Calculated properties

PBEsol gives NaAgCd2In2S6 (Pm, #6) (remark: doubtful: the gap is so narrow that the bands may be inverted) a mean electron mass of 0.12 m_e.

PBEsol predicts that La2YIn3Se5S (P1, #1) has an energy of formation of -1.3 eV/atom.

r2SCAN gives a (001) slab of HfPtPd2 (Cmcm, #63) (4.6 Å film) a density of states within about 0.2 eV of the Fermi level of 0.485 states/eV per atom.

HSEsol predicts that a neutral vanadium-on-Mn antisite defect in V5MnSi2 (P-4m2, #115) (32-atom cell) has a density of states within about 0.4 eV of the Fermi level of 0.639 states/eV per atom.

SCAN+rVV10 predicts that the point defect N_B in Nb3B2 (P4/mbm, #127) (1 in 12) has a density of states within about 0.4 eV of the Fermi level of 0.276 states/eV per atom.

HSE06 gives the point defect Vac_Br[0] (next to 2 Mg) in CsRb2MgBr5 (Immm, #71) (36-atom cell) a largest shift of a host atom of 0.131 Å.

r2SCAN predicts that Cl substituting for Se in K2Sc2Bi2Se (I4/mmm) (1 in 5) has a density of states within about 0.4 eV of the Fermi level of 0.241 states/eV per atom.

HSE06 predicts that a (110) slab of chalcopyrite lithium aluminum telluride (15.7 Å film) has a surface energy of 0.4 J/m2.